DFT results

At the HISS level, O vacancy with added Cl near the amorphous HfO₂/amorphous SiO₂ interface (2.7 Å deep in a-HfO₂, measured from interface 1) (remark: one site in one model; includes a wider rearrangement of the stack; a lower structure may be missing; not checked against measurements) shows a passivation reaction energy (negative if exothermic) exchanging atoms with Cl2 molecules (Fermi level at mid-gap of amorphous HfO2) of -0.61 eV and a passivation reaction energy (negative if exothermic) from HCl, releasing 1/2 H2 (Fermi level at mid-gap of amorphous HfO2) of 0.41 eV. At the HSE06 level, the Si_2Ge≡Ge• dangling bond with added Cl, near the SiO₂/relaxed Si₀.₅Ge₀.₅(001) interface (z = 0.5 Å into Si₀.₅Ge₀.₅, with z = 0 at interface 2) (remark: one site in one model; the site was built around H, so may be tight; a lower structure may be missing; not checked against measurements) shows a passivation reaction energy (negative if exothermic) exchanging atoms with Cl2 molecules (Fermi level at mid-gap of Si0.5Ge0.5) of -1.62 eV and a passivation reaction energy (negative if exothermic) from HCl, releasing 1/2 H2 (Fermi level at mid-gap of Si0.5Ge0.5) of -0.64 eV. At the HISS level, a Si dangling bond (backed by two Si and one O) with added Cl near the interface of SiO2 on Si0.75Ge0.25(001) strained to Si (0.8 Å into the Si0.75Ge0.25 from interface 2) (remark: one site in one model; the site was built around H, so may be tight; a lower structure may be missing; not checked against measurements) shows a passivation reaction energy (negative if exothermic) exchanging atoms with Cl2 molecules (Fermi level at mid-gap of Si0.75Ge0.25) of -1.50 eV and a passivation reaction energy (negative if exothermic) from HCl, releasing 1/2 H2 (Fermi level at mid-gap of Si0.75Ge0.25) of -0.48 eV.